* SnHf₃Si₂Ge₂O₁₆ (Pmm2): HSEsol (remark: doubtful: it includes the strain energy of another functional's geometry) ΔE_mix vs. Immm Sn₂SiGeO₈ and Immm Hf₂SiGeO₈ 5.410 meV/atom